{"compound": "intergranular diffusion of Cl in fcc Cu along the (321)[-111] symmetric tilt CSL boundary (Σ7)", "method": "r²SCAN", "remark": "this method missed its lab check", "total activation energy for diffusion along [-111] [eV]": 0.98, "total activation energy for diffusion along [1-45] [eV]": 0.98}